Computed values

Crystal  Symmetry  Case  Theory  Remark  Result
hydroxylated anatase TiO2(001), with 4.7 terminal OH per nm²  -  In atom (in C2H6In; bonded to 2 C, and to 2 O of the surface) of the adsorbed product of the step O-H* + InMe3 → O-InMe2* + CH4, coverage 0.78 per nm²  r2SCAN ΔSCF on r2SCAN+rVV10 geometries  not checked against measurements; the real surface's full reconstruction is left out; the product may have lower forms  BE(In 3d5/2) − BE(In 3d5/2, In bonded to 3 C in gaseous InMe3) -0.50 eV; initial-state part of the In 3d5/2 shift (relative to In bonded to 3 C in gaseous InMe3) 0.69 eV; final-state (screening) part of the In 3d5/2 shift (relative to In bonded to 3 C in gaseous InMe3) -1.19 eV
TaN  P-6m2  dissolved Si, rich limits set by the pure elements or spontaneous vacancies, ignoring other compounds  PBEsol on r2SCAN geometries  the same calculation in r2SCAN missed its lab check; may not be converged with the cell's size; this route is in doubt  equilibrium activation energy for diffusion by the N vacancy mechanism, relative to its most stable site (Ta-rich limit) 6.03 eV; equilibrium activation energy for diffusion by the N vacancy mechanism, relative to its most stable site (N-rich limit) 13.67 eV
InGaZnO₄ (amorphous, low density, 5.24 g/cm³)  -  O atom (bonded to 2 In and 1 Ga; 3.57 Å from the defect) at interstitial H (charge +1; as a hydroxyl; nearest metals In at 2.6 Å, In at 2.7 Å, Ga at 3.0 Å, Ga at 3.1 Å and Zn at 3.1 Å)  r²SCAN  such values missed their lab check; a learned potential made the glass  C_Q(¹⁷O) 5.28 MHz; asymmetry parameter η of the electric field gradient tensor 0.36
H-doped (21-31) twin boundary in hcp Ru  -  interstitial solute, areal density 1.07 nm⁻²  LAK + Landauer transport  the same calculation in r2SCAN missed its lab check on pure metals' clean boundaries; may not be converged  solute contribution to the specific grain boundary resistance 0.001 fΩ m²; AR 0.780 fΩ m²; average electron reflection coefficient 54.2 %; conductance per area from the Landauer formula 0.6956 ×10¹⁵ S/m²
AlN(0001) with OH on three of every four top Al atoms and H₂O on the fourth, with adsorbed SiCl₄  -  adsorbed without dissociation, 1.00/nm²  rev-vdW-DF2//r2SCAN+rVV10  not checked against measurements; partly dissociated, with a bond stretched by over 18%; the slab has an unscreened polarization field; the surface is metastable, as it has a lower form; a bond of the surface opens  E_ad (negative values indicate attraction to the surface) -0.57 eV
amorphous-phase SiO₂  -  reaction Si-O + HF → Si-F + H-O of one molecule with one Si-O bond, product of attack on a representative 1.63 Å Si–O bond, attacked Si initially coordinated by 4 O, leaving O by 2 Si at 126° to that bond  r2SCAN+rVV10  a learned potential made the glass  interatomic distance from the attacked Si center to the leaving-group O 3.35 angstrom; interatomic distance from the attacked Si center to the F of the reacting molecule 1.61 angstrom; d(F_molecule–H_transferred) 1.78 angstrom; distance of the transferred hydrogen atom from the leaving oxygen atom 0.96 angstrom
nitrogen incorporated in place of oxygen in an amorphous oxide of In, Ga and Zn in the atomic ratio 1:4:1  -  3-fold O site, pre-defect bonds to Ga of 1.83/1.92/2.15 Å  HSE06  a learned potential made the glass; not checked against measurements, and a related check on crystals missed; the RPA puts such levels lower in energy; one site in one model; includes a lasting rearrangement of the glass  (+/−) defect level below the bottom of the conduction band 1.10 eV
sinoite (Si₂ON₂)  -  Cr substitutional on Si (Cr(Si))  DD-RSH-CAM  -  d_min(Cr–O), q = +2 1.69 angstrom; Cr off-site displacement, q = +2 0.13 angstrom; d_min(Cr–O), q = +1 1.70 angstrom; Cr off-site displacement, q = +1 0.11 angstrom; d_min(Cr–O), q = 0 1.71 angstrom; Cr off-site displacement, q = 0 0.09 angstrom
MoO(HCl)(NH)(ads) on β-Mo₂N(001) (Mo/N-term.)  -  -  r2SCAN+rVV10//rev-vdW-DF2  the same calculation in rev-vdW-DF2 missed its lab check; some starts fell apart, so it may be short-lived  formation energy relative to Mo(s), HCl(g), NH₃(g), H₂O(g) and H₂(g) -1.84 eV
β-ZrF₄(100) with one added ZrF₄ unit  -  reaction Zr* + 4 F* + PMe3(g) → ZrF4(PMe3)(g) at the added Zr atom (originally bonded to 6 F), lateral cell area of 1.54 nm²  ωB97M-V//r2SCAN+rVV10  not checked against measurements  overall reaction energy per atom removed 1.18 eV
amorphous oxide with a metal composition of In:Ga:Zn = 4:2:3  -  In atom (bonded to 6 O; 3.20 Å from the defect) at interstitial H (charge -1; as a hydroxyl; nearest metals Zn at 2.3 Å, Zn at 2.3 Å, Zn at 2.5 Å, In at 2.7 Å and In at 3.1 Å)  HSE06 on r2SCAN geometries  such values missed their lab check, which had only other elements; a learned potential made the glass; it may ionize in a larger cell; metals trap two of the electrons, and in HSE06 such forms are almost never as stable as charge +1  ¹¹⁵In quadrupolar coupling constant C_Q 139 MHz
amorphous oxide with a metal composition of In:Ga:Zn = 5:1:6  -  O atom (neighbours Zn at 1.96 Å (which has 4 O), Zn at 2.02 Å (4 O), In at 2.09 Å (4 O), Zn at 2.10 Å (4 O); 2.3 Å from the defect) at an O vacancy (charge 0; the missing O was bonded to 2 In and 2 Zn; nearest metals Zn at 2.1 Å, In at 2.3 Å, Zn at 2.3 Å, In at 2.5 Å and Zn at 2.9 Å)  HSE06 on r2SCAN geometries  such values missed their lab check; a learned potential made the glass; it may ionize in a larger cell  C_Q(¹⁷O) -2.40 MHz; asymmetry parameter η of the electric field gradient tensor 0.38
polar orthorhombic (Pca21) ZrO₂  -  epitaxially strained to the (111) plane of the polar phase at +2% biaxial strain, in its own lowest-energy orientation  r2SCAN+rVV10  -  volume per cation 34.68 Å³; mean in-plane stress (tensile positive) 6.2 GPa
Si(100)-(2×1), with one H on each dimer atom  -  C atom (in C4H12NSi; bonded to 3 H and C; one of 2 alike) of the adsorbed product of the step Si-H* + SiH2(NEt2)2 → Si-SiH2(NEt2)* + HNEt2, coverage 0.85 per nm²  r2SCAN on r2SCAN+rVV10 geometries  the product may have lower forms  C Bader charge (ground state) -0.01 e; Bader charge on C in the core-hole state, including the charge of the hole -1.13 e; number of electrons gained by the adsorbate on core-hole formation from Bader analysis, which overestimates the charge transfer 0.27
the reaction Mo(CH2CHCH2)(CO)* → Mo(CH2CHCH2)* + CO* on Mo(111)  -  -  harmonic transition-state theory on r2SCAN+rVV10//rev-vdW-DF2  the same calculation in rev-vdW-DF2 missed its lab check on barriers; the saddle has no imaginary mode on a rigid slab  log10 of the forward rate constant in s⁻¹ at 200 °C 12.4; log10 of the forward rate constant in s⁻¹ at 300 °C 12.5; log10 of the forward rate constant in s⁻¹ at 400 °C 12.5; log10 k_b (s⁻¹ per site, unit coverages) at 300 °C 11.1
zinc blende InP  -  Na substitutional on In (Na(In)), defects of charge -2 at 1 × 10²⁰ cm⁻³, no scattering by free electrons or holes  PBEsol (partly with r2SCAN force constants) + T-matrix and Boltzmann transport  the same calculation in r2SCAN missed its lab check on dopants that give free carriers; the defect's scattering is probably a little low  κ_L reduction at room temperature 70 %; increase in thermal resistivity at room temperature 46 m K/kW